Simulation summary

Calculations on Cu interface diffusion at the Rh(111) ∥ α-Al<sub>2</sub>O<sub>3</sub>(0001) CSL interface (Al-terminated) (surface cell ratio 3:1, misorientation 30°, ε1 = -2.2% and ε2 = -2.2% in Al<sub>2</sub>O<sub>3</sub>) with RPBE (remark: the same calculation in r2SCAN missed its lab check; an idealized interface; the cell's two interfaces act on each other across the thin layer) yield a sum of migration energy along [-101] and any defect formation energy of 2.18 eV, a sum of migration energy along [1-21] and any defect formation energy of 2.18 eV, an activation energy in the easiest direction minus the bulk value of -1.03 eV and an activation energy in the easiest direction minus the bulk value, plus the segregation energy of -1.31 eV.